Q: What does r²SCAN give for Ni2Co5Cu (Cmmm, #65)?
A: The density of states within about 0.2 eV of the Fermi level is 0.855 states/eV per atom, the spin polarisation near the Fermi level is -70.03 %, the largest spin moment on one atom is 1.974 μB and the orbital moment of the most magnetic element is 0.081 μB.

Q: What does r2SCAN+SOC give for ScZr4TiPb4 (P4/m, #83)?
A: The density of states within about 0.2 eV of the Fermi level is 0.873 states/eV per atom.